Computed values

amorphous Al2O3 with 7.2 OH per nm², C atom (in C16H41HfN4; bonded to 2 H, N and C; C-N 1.46 Å, C-C 1.53 Å; one of 7 alike) of reacted Hf(NEt2)4 (turned into C16H41HfN4 (with H from the slab, on O)), coverage 0.45 per nm²
functional: r2SCAN on r2SCAN+rVV10 geometries
remark: one small patch, and a learned potential made the glass; the surface is metastable, as it has a lower form; other products may be lower
initial-state Bader charge of C (no core hole): 0.37 e
QTAIM charge of C in the presence of the core hole, including the hole's charge: -0.75 e
adsorbate Bader electron gain in the core-hole state (overstates charge transfer): 0.08
range of initial-state C 1s core-level shifts among like atoms (max − min): 0.25 eV

cubic tungsten (Pm-3n, #223), cadmium diffusing by the vacancy mechanism, substituting for W, as a complex with a vacant W site
functional: PBEsol on r2SCAN geometries
remark: the same calculation in r2SCAN missed its lab check on differences between solutes
activation energy of diffusion with equilibrium vacancies: 6.32 eV
activation energy of diffusion at a fixed vacancy concentration: 2.57 eV

Y- and P-codoped o-HfO2 (Pca2₁), Y at 3.12% and P at 3.12% of the cation sublattice, unstressed, disorder represented by a single Hf30YPO64 quasirandom cell
functional: r2SCAN+rVV10
average Bader charge of Y: 2.25 e
average Bader charge of Hf: 2.73 e
average Bader charge of P: 3.83 e
average Bader charge of O: -1.37 e

hydroxylated h-La2O3(0001) (10.0 OH nm⁻²), band of the antisymmetric La-O stretch of O bonded to Hf and three La (one mode per cell) at the reacting site after the step O-HfCl3* + H2O → O-HfCl2(OH)* + HCl (earlier: HfCl4 binds at O-H and loses Cl as HCl), 1.2 nm² surface cell
functional: r2SCAN+rVV10
remark: one of several forms of this termination; the product may have lower forms
mean bond distance of the stretching bonds: 2.474 Å
longitudinal interatomic force constant (Cartesian IFC) of the bond: 1.3 eV/Å²

surface reaction SiHCl3_ad → SiHCl2_ad + Cl_ad on Si-terminated WSi2(112) (tetragonal phase) in the presence of 14.5 coadsorbed F per nm², supercell area of 1.24 nm²
functional: r2SCAN+rVV10//rev-vdW-DF2
remark: the same calculation in rev-vdW-DF2 missed its lab check on clean surfaces' barriers; the layer has a lower arrangement that the search missed; the surface itself rearranges; counts from the reactant's rearranged layer; the top may be too high, as its layer is in a higher form than the reactant's; may include a further rebuilding of the surface; only an estimate, as no saddle converged; it binds differently on the clean surface
E_TS(covered) − E_TS(clean), both relative to the gas phase: 2.01 eV

interstitial H in amorphous In-Ga-Zn oxide (In:Ga:Zn = 5:1:3), 168-atom sample no. 6
functional: r2SCAN + transition-state theory
remark: a learned potential made the glass; the activation energy is too high, to judge by measurements
log₁₀ D_q (cm² s⁻¹), q = +1, at 100 °C: -17.8
log₁₀ D_q (cm² s⁻¹), q = +1, at 200 °C: -14.3

MgZnSe2 (P-4m2), P on Zn's site, an ordered alloy
functional: DD-RSH-CAM
nearest-neighbor P-Se distance (charge state +3): 2.21 Å
off-centre displacement of the P atom at charge +3: 0.01 Å
nearest-neighbor P-Se distance (charge state +2): 2.33 Å
off-centre displacement of the P atom at charge +2: 0.01 Å
nearest-neighbor P-Se distance (charge state +1): 2.39 Å
off-centre displacement of the P atom at charge +1: 0.10 Å

InF3(01-12), reaction In(en)* + 3 F* → In vacancy + InF3(en)(g) (en = ethylenediamine) at a top In atom (originally bonded to 6 F), 1.17 nm² cell
functional: ωB97M-V//r2SCAN+rVV10
remark: not checked against measurements
energy to desorb the etch product: 5.08 eV

sphalerite-type cadmium telluride, missing tellurium atom next to a hydrogen interstitial, ground-state configuration in each charge state
functional: DFT-HSE06
remark: not checked against measurements
min eig(P_ij), elastic dipole tensor, q = +1, E_F − E_VBM = 0 (positive for expansion): -4.2 eV
P_2 (principal elastic dipole components ordered P_1 ≤ P_2 ≤ P_3, positive = expansive), q = +1, E_F = E_VBM: 1.9 eV
largest principal value of the elastic dipole tensor in charge state +1 with the Fermi level at the VBM (positive for lattice expansion): 2.6 eV

hydroxyl-covered monoclinic ZrO2(-111) with a bridging OH density of 4.5 × 10¹⁴ cm⁻², Cl atom (bonded to B, and to Zr of the surface; one of 2 alike) of intact adsorbed BCl3, adsorbate coverage of 0.75 per nm²
functional: HSE06 ΔSCF on r2SCAN+rVV10 geometries
remark: its lab check passed, but had no case like this; a bond of the surface opens
Cl 2p3/2 core-level binding energy (CLBE, from the surface's pre-adsorption vacuum level, aligned to one measured peak): 204.51 eV

bare (-111) surface of monoclinic HfO2, F atom (in C5HF6O2; bonded to C; F-C 1.33 Å; one of 2 alike) of reacted hexafluoroacetylacetone (enol) (split into C5HF6O2 (on Hf) and H (on O)), adsorbate coverage of 0.76 per nm²
functional: PBEsol ΔSCF on r2SCAN+rVV10 geometries
remark: not checked against measurements; other products may be lower
ΔE_B(F 1s) vs. F bonded to C in gas-phase Hhfac, mean of 3 alike atoms: -0.56 eV

amorphous In-Zn oxide (In:Zn = 5:1), O atom (bonded to 3 In at 2.07 to 2.22 Å), defect-free, quenched sample 4
functional: r2SCAN with semicore states
remark: such values missed their lab check; a learned potential made the glass
¹⁷O quadrupolar coupling constant C_Q: 5.52 MHz

wurtzite gallium nitride (P6_3mc, #186), gold interstitial, charge +2, spin 1/2, about Cs symmetry, nucleus: N with 4 Ga at 1.92 to 1.95 Å, 2.91 Å from the atom with the most spin, mean of 2 alike
functional: r2SCAN on HSE06 geometries
remark: the sign means little, as η is near 1
¹⁴N nuclear quadrupole coupling constant: 0.44 MHz

bare (111)-oriented aluminum surface, ordered monolayer of the phosphonic acid C12H11O3P (R-PO(OH)2 → RPO3H* + ½ H2, R = biphenyl-4-yl), grafting density 4.84 molecules/nm², 2 per simulation cell
functional: rev-vdW-DF2
remark: not checked against measurements; a thicker slab binds a little more weakly
SAM formation energy per molecule vs the unfunctionalized surface and gas-phase precursor (negative if exothermic): -2.96 eV
monolayer formation energy per unit area from the uncoated surface and the gas (negative if favourable): -14.3 eV/nm²

SnF4 (001), ligand transfer F* + BCl3 → Cl* + BFCl2, which hands Cl to a top Sn atom (originally bonded to 6 F; already with 2 Cl in place of as many F), 1.65 nm² supercell
functional: rev-vdW-DF2//r2SCAN+rVV10
remark: not checked against measurements
energy of adsorption before the reaction step (negative if bound): -0.28 eV
ΔE from separated reactants to adsorbed products, prior to desorption: 0.04 eV

Ru(0001) with no preadsorbed species, band of the skeletal bend at C bonded to two C and N (mixed with the skeletal bend at CH bonded to two C and Ru; the highest in wavenumber of 3 such; one mode per cell) at the reacting site after the step aniline → NHPh* + H* (aniline dissociates at a bond to H), 1.0 nm² surface cell
functional: DFT-PBEsol
remark: not checked against measurements; the product may have lower forms
IR intensity per cell from the dynamic dipole normal to the surface: 0.2 km/mol

an intermediate of the gas-phase ligand exchange Ru(CH3)2Cl2 + Al(CH3)3 → Ru(CH3)3Cl + Al(CH3)2Cl, triplet, with both the old and the new bonds
functional: ωB97X-D3(BJ)
Al-Cl bond distance (bond that forms during the reaction): 2.19 Å
MBO of the Al–Cl bond that forms in the reaction: 0.79

H-covered Si0.5Ge0.5(100) surface (2×1, 1 H on each dimer atom), etch step (*Ge)2(*SiH)Ge• + XeF2(g) → (*Ge)2(*SiH)GeF + XeF(g) (the dangling bond taking F from XeF2), cell area 1.22 nm²
functional: RPBE//r2SCAN+rVV10
remark: not checked against measurements; one random arrangement of the alloy; other bonds change too
reaction energy before product desorption (relative to isolated reactants): -4.51 eV

reaction Mo(C6H6)2* → Mo(cyclo[CCHCHCHCHCH])(C6H6)* + H* on Mo(321) precovered with 6.6 CO per nm², supercell area of 1.67 nm²
functional: harmonic transition-state theory on RPBE//rev-vdW-DF2
remark: a bond is so stretched that an adsorbate may be little more than its pieces; may be too fast, as any rise to the separated fragments isn't counted; the reactant is unbound in this method, so this means little
200 °C forward rate constant, log10(k/s⁻¹): 6.6
300 °C forward rate constant, log10(k/s⁻¹): 7.8
400 °C forward rate constant, log10(k/s⁻¹): 8.7

a-GaZnO (Ga:Zn = 5:1), Ga atom (bonded to 4 O; 2.97 Å from the defect) at interstitial H (charge -1; as H on metal; nearest metals Ga at 1.6 Å, Zn at 1.9 Å, Ga at 3.0 Å, Ga at 3.2 Å and Ga at 3.2 Å)
functional: DFT-r2SCAN
remark: such values missed their lab check; a learned potential made the glass; usually not the lowest form at this charge
gallium-71 quadrupolar coupling C_Q: -11.6 MHz
η (EFG): 0.88

substitutional Zn at the Al site 4.2 Å below the Al/Ru-terminated RuAl(110) surface
functional: rev-vdW-DF2
remark: this method missed its lab check on pure metals
substitutional energy of Zn at the Al site (μ_Zn and μ_Al from the pure solids): 1.63 eV

reaction Zr(CH3CH(CH2)CH3)Br3* → Zr(CH3C(CH2)CH3)Br3* + H* on Al-terminated D023-ZrAl3(110)
functional: rev-vdW-DF2
remark: the barrier may be too low, as DFT didn't follow the whole path
breaking C-H bond distance at the TS: 1.50 Å
ν‡ (magnitude of the imaginary frequency, fixed slab): 564 cm^-1
net Bader charge of the adsorbate at the transition state: -1.18 e
zero-point vibrational energy correction to the forward reaction barrier: -0.13 eV

aqueous conversion of [Cu(C2H3O2)3]²⁻ (T-shaped, singlet, ligand bound by 3 carboxyl O) to [Cu(C2H3O2)3(H2O)]²⁻ (tetrahedral, singlet, ligand bound by 3 carboxyl O), balanced by liquid water; ligand, in any protonation state: acetate
functional: ωB97M-V/SMD//B3LYP-D4 with 12 explicit outer waters and a learned potential's vibrations
remark: not checked against measurements; unsure by about 10 kJ/mol
standard-state Gibbs free energy change (25 °C): 39.0 kJ mol⁻¹

cleavage of SiH4* into SiH3* and H* on the (111) face of Ni/Si-terminated NiSi predosed with 1.9 Me-amd per square nanometre, 1.54 nm² cell, Me-amd: N,N'-dimethylacetamidinate
functional: r2SCAN+rVV10//rev-vdW-DF2
remark: the same calculation in rev-vdW-DF2 missed its lab check on clean surfaces' barriers; the search may have missed a lower arrangement of the layer
apparent activation energy relative to the gas-phase reactant: -0.07 eV